Computed values

## adsorbate-free Ru (0001) facet, Cl atom (bonded to Hf, and to Ru of the surface; one of 3 alike) of intact adsorbed HfCl4, θ = 0.99 nm⁻²
r²SCAN ΔSCF on r²SCAN+rVV10 geometries results
remark: not checked against measurements
core-level Cl 2p3/2 binding-energy shift (relative to Cl bonded to Hf in gaseous HfCl4, after adding the adsorbate-free surface's work function): -2.51 eV
initial-state part of the Cl 2p3/2 shift (relative to Cl bonded to Hf in gaseous HfCl4, after adding the adsorbate-free surface's work function): 0.15 eV
final-state (screening) part of the Cl 2p3/2 shift (relative to Cl bonded to Hf in gaseous HfCl4, after adding the adsorbate-free surface's work function): -2.66 eV

## amorphous mixed oxide of indium, gallium and zinc in the atomic proportions 1:3:2, O vacancy (charge +1; the missing O was bonded to 2 Ga and 1 Zn; nearest metals Zn at 2.0 Å, Ga at 2.3 Å, Ga at 2.4 Å, Ga at 3.0 Å and In at 3.4 Å)
HSE results
remark: not checked against measurements; a learned potential made the glass
energy relative to the mean of the two neighbouring charge states (positive if this form is never stable): 0.29 eV

## heavily doped InGaZnO4 (R3m) in which 3.1×10²¹ antimony atoms per cm³ replace 25% of the gallium atoms, host crystal with unmixed Ga and Zn layers at its undoped r2SCAN lattice constants, regularly spaced neutral dopants, without spin-orbit effects
LAK on r²SCAN geometries results
remark: not checked against measurements
calculated band gap of the undoped host: 1.981 eV
calculated gap between the doped cell's filled and empty bands (at the sampled k-points): 1.276 eV

## monoclinic hafnium oxide, nearest-neighbor La_Hf–H_i pair, spin-polarized, total moment 1 μB at charge state +1 and 0 μB at charge state 0, not the lowest-energy structure but a metastable one at charge state 0
HISS results
mass-weighted displacement ΔQ between the charge states (+1/0): 3.61 amu^½ Å
largest displacement of an atom between the charge states (+1/0): 0.22 Å

## Si2N2O [Cmc21], B on Si's site next to N on O's site, charge +2, atom: N with 1 N at 1.29 Å and 1 B at 1.48 Å, part of the defect
r²SCAN results
remark: the ground state's spin is unsure; the vacancy's electrons may be shared out unevenly
Bader charge of N (ground state): -0.67 e

## Si(111), with one F on each top Si atom, etch step (*Si)SiF3 → *SiF + SiF2(g) (SiF2 leaving; once the site has reacted with 2 F2), 1.15 nm² cell
transition-state theory on HSE06-D3(BJ)//r²SCAN+rVV10 results
remark: r2SCAN+rVV10 missed its lab check on barriers; an adsorbed atom starts beneath the surface; the products lie above the transition state; the saddle may be that of another motion
log10 of the rate constant of crossing the barrier in s⁻¹ (25 °C): -20.4
log10 of the rate constant of crossing the barrier in s⁻¹ (250 °C): -5.8
log10 of the rate constant of crossing the barrier in s⁻¹ (600 °C): 1.9

## ordered Hf0.5Zr0.5O2 [Pc, #7], nearest-neighbor Ga_Hf–Si_Hf pair, polar orthorhombic phase, Hf and Zr in alternate (001) planes, charge -1, atom: Si with 4 O at 1.64 to 1.69 Å, part of the defect
r²SCAN results
Bader charge of Si (ground state): 3.18 e

## aqueous-phase Si–C scission by F⁻ in the SiF3-CH(SiH3)2 cluster model of SiC or SiCO, 3 additional explicit water molecules, 1 M etchant, associative mechanism
DLPNO-CCSD(T)/CBS//B3LYP-D4 plus ωB97M-V/SMD solvation results
remark: this method missed its lab check
Gibbs energy barrier at 25 °C (largest rise from the reactants or any minimum reached first, even off the path): 124.7 kJ/mol
log10 of the Eyring rate per bond in s⁻¹ (25 °C, 1 mol/L of etchant): -9.1

## CuAu-ordered Ga0.5Al0.5As, Pb_Al center, ordered phase of the alloy
r²SCAN with HSE06 band edges results
remark: such peaks were too low in GaN; this method missed its lab check on levels
emission peak if radiative (hole capture at charge 0): 1.21 eV

## hydrogenated amorphous silicon nitride (SiN:H) with 20% H (modelled as Si44N62H26), reaction Si-N + NH3 → Si-NH2 + H-N of one molecule with one Si-N bond, at one 1.78 Å bond picked for a low transition state, with the attacked Si bonded to 1 H and 3 N, and the leaving N to 3 Si at angles of 107° and 120° to the bond
transition-state theory on r²SCAN+rVV10 results
remark: not checked against measurements; the glass is a bond-switching model; rough, as the saddle's unstable mode wasn't resolved; no tunnelling or back reaction
log10 of the prefactor in s⁻¹ (including the zero-point term, 25 °C): 12.8
log10 of the rate constant in s⁻¹ (once the molecule is beside the bond, 400 °C): 12.0
log10 of the rate per bond in s⁻¹ (in equilibrium with the gas at 1 bar, 400 °C): 1.0
log10 of the prefactor in s⁻¹ (including the zero-point term, 400 °C): 12.8
log10 of the rate constant in s⁻¹ (once the molecule is beside the bond, 900 °C): 12.3
log10 of the rate per bond in s⁻¹ (in equilibrium with the gas at 1 bar, 900 °C): 2.6

## the gas-phase dissociation SnMe(NMe2) → Sn(NMe2) + CH3
ωB97M-V//ωB97X-D3(BJ) results
remark: not checked against measurements
bond dissociation energy at 0 K: 2.47 eV

## amorphous SiO2 with 4.1 OH/nm², reaction [C2F3O2]* + Hf(NMe2)4 → NMe2* + [C2F3O2]Hf(NMe2)3 (Hf(NMe2)4 = tetrakis(dimethylamido)hafnium) at a full inhibitor layer of CF3COOH (bound by CF3COOH + OH* → C2O2F3* + H2O; 3.4 per nm²), less one molecule per cell,, slab cell with a surface area of 1.45 nm²
r²SCAN+rVV10 results
remark: not checked against measurements; one patch of a glass that a learned potential made; the separated products may be too high; the slab has a lower form
reaction energy (from the separated reactants to the separated products): -0.83 eV

## reaction IrOF3(g) → IrOF2(g) + F(g)
ωB97M-V//ωB97X-D3(BJ) results
remark: not checked against measurements
bond dissociation energy at 0 K: 2.83 eV

## wet-etch step in which HBr in water breaks the In-P bond of the InP cluster model In(OH)2(H2O)-PH2, microsolvated by 3 additional H2O, c(preassociated etchant) = 1 mol/L, entering ligand first adds to the metal center
DLPNO-CCSD(T)/CBS//B3LYP-D4 plus ωB97M-V/SMD solvation results
remark: this method missed its lab check; the change with temperature is unreliable; a lower path may exist; the metal has fewer neighbors than in many solids, so may react far more easily than its film; the metal may hold too few waters; ωB97M-V's barriers on metals are below measured ones
log10 of the Eyring rate per bond in s⁻¹ (80 °C, 1 mol/L of preassociated etchant): -5.5

## RuAl (ruthenium aluminide) [Pm-3m, #221], chlorine atoms randomly occupying ruthenium lattice sites, 2.8 defects per 100 lattice sites, i.e. 6% of the Ru sublattice, static lattice, directionally averaged
LDA + Kubo-Greenwood on PBEsol geometries results
remark: not checked against measurements
residual resistivity: 43.3 μΩ cm
residual resistivity per defect concentration: 15 μΩ cm per % of sites

## 2×1-reconstructed clean Ge(001) surface at −3.0% biaxial in-plane strain, reaction Si2H6(g) → Si2H5* + H* (dissociative adsorption) at the two atoms of one dimer (bare Ge and bare Ge), lateral cell area of 2.41 nm²
transition-state theory on rev-vdW-DF2//r²SCAN+rVV10 results
remark: r2SCAN+rVV10 missed its lab check on barriers
log10 of the rate of crossing the barrier in s⁻¹ (from the gas at 1 Torr, per free site, 300 °C): -0.2
log10 of the rate of crossing the barrier in s⁻¹ (from the gas at 1 Torr, per free site, 400 °C): 0.1
log10 of the rate of crossing the barrier in s⁻¹ (from the gas at 1 Torr, per free site, 500 °C): 0.3
log10 of the rate constant of crossing the barrier in s⁻¹ (from the adsorbed state, 300 °C): 7.9
log10 of the rate constant of crossing the barrier in s⁻¹ (from the adsorbed state, 400 °C): 8.6
log10 of the rate constant of crossing the barrier in s⁻¹ (from the adsorbed state, 500 °C): 9.1